{"compound": "SiClCH2CHCH2* → CH2CHCH2* + SiCl* over the Si-terminated (011) facet of RhSi (MnP-type structure, b < a < c)", "method": "rev-vdW-DF2", "C–Si distance in the transition state, breaking bond [Å]": 2.52, "TS imaginary mode frequency with a frozen slab (absolute value) [1/cm]": 71, "Q_ads^TS (Bader, net) [e]": -0.29, "zero-point energy contribution to the forward activation barrier [eV]": -0.02}
{"compound": "the reaction cyclo[C(CH3)(SiI2)CHCHCHCH]* → (MeCp)* + SiI2* on Si-terminated PtSi(011) (axes b < a < c)", "method": "rev-vdW-DF2", "C–Si distance in the transition state, breaking bond [Å]": 2.94, "TS imaginary mode frequency with a frozen slab (absolute value) [1/cm]": 140, "Q_ads^TS (Bader, net) [e]": -0.52, "zero-point energy contribution to the forward activation barrier [eV]": -0.06}
{"compound": "*SiBrCH3 → *CH3 + *SiBr on the Si-terminated (111) facet of C54-TiSi2", "method": "rev-vdW-DF2", "C–Si distance in the transition state, breaking bond [Å]": 2.34, "TS imaginary mode frequency with a frozen slab (absolute value) [1/cm]": 204, "Q_ads^TS (Bader, net) [e]": -0.52, "zero-point energy contribution to the forward activation barrier [eV]": -0.05}